* Ag₆CuZn₅ (Immm): r²SCAN ρλ along the worst axis 9.72 ×10⁻¹⁶ Ω m²
* IrZr₂ (I4/mcm): r²SCAN wavelength of the reflectance dip 700 nm, dip reflectance 53 %